First-principles data

Nb2Zr3N5 (#166), under 3 GPa
functional: LDA
lattice constant a: 3.143 Å
lattice constant c: 38.46 Å
density: 8.019 g/cm³
mean distance to the nearest neighbour: 2.212 Å
mean distance from the Zr site to its 6 nearest neighbours: 2.239 Å

trirutile Ta2MgO6
functional: GGA-PBE
lattice constant a: 4.777 Å
lattice constant c: 9.259 Å
density: 7.578 g/cm³
mean distance to the nearest neighbour: 2.007 Å
measured: a = 4.71, c = 9.2 Å (tetragonal, FeTa2O6 type)

TiVSi2 (Immm), +1% uniaxial strain along [001]
functional: GGA-PBEsol
lattice constant a: 3.400 Å
lattice constant b: 4.202 Å
lattice constant c: 7.511 Å
density: 4.796 g/cm³
mean distance to the nearest neighbour: 2.526 Å
shortest distance from Ti to its first shell of neighbours: 2.547 Å

TiTaN2 (#174), (0001) in-plane biaxial strain of +0.75%
functional: GGA-PBEsol
lattice constant a: 5.150 Å
lattice constant c: 5.655 Å
density: 9.848 g/cm³
mean distance to the nearest neighbour: 2.061 Å
shortest distance from Ti to its first shell of neighbours: 2.115 Å
longest distance from Ti to its first shell of neighbours: 2.127 Å